Q: What does r²SCAN+rVV10 give for the reaction [C7H5O2]* + MoCl5 → Cl* + [C7H5O2]MoCl4 at a full inhibitor layer of benzoic acid (bound by PhCOOH + NH2* → C7H5O2* + NH3; 4.3 per nm²), less one molecule per cell, on amorphous Si3N4 surface with 4.3 NH2 nm⁻² and 4.3 NH nm⁻² (1.16 nm² cell) (remark: one patch of a glass that a learned potential made; the slab has a lower form)?
A: The Bader net atomic charge of the reacting Si at the saddle point is 3.08 e, the Bader net atomic charge of the reacting O at the saddle point is -1.24 e, the Bader net atomic charge of the reacting Mo at the saddle point is 2.07 e and the Bader net atomic charge of the reacting Cl at the saddle point is -0.54 e.

Q: What does r²SCAN+rVV10 give for the ligand transfer O* + Hhfac → O-H* + hfac*, which hands hfac to a top Si atom (originally bonded to 4 O) on amorphous SiO2 with a free OH coverage of 1.4 per nm² (1.45 nm² cell) (remark: one patch of a glass that a learned potential made; the site is in a strained three-membered ring; the surface is metastable, as it has a lower form)?
A: The QTAIM charge of the reacting Si atom in the transition state is 3.34 e and the QTAIM charge of the reacting H atom in the transition state is 0.67 e.